DFT results

Q: What does ωB97M-V/SMD//B3LYP-D4 with no outer waters give for aqueous [MoO(H3SiO4)(OH)2(H2O)2] (distorted octahedral, doublet, ligand bound by 1 O, protonated at O ×3; ligand, in any protonation state: silicate)?
A: The intrinsic atomic orbital charge on Mo is 1.80 e, the intrinsic atomic orbital charge on the H3SiO4 ligand is -0.55 e, the mean intrinsic atomic orbital charge per hydroxide ligand is -0.47 e, the intrinsic atomic orbital charge on the oxo ligand is -0.58 e, the mean intrinsic atomic orbital charge per water ligand is 0.13 e and the intrinsic atomic orbital charge on the most positive H is 0.440 e.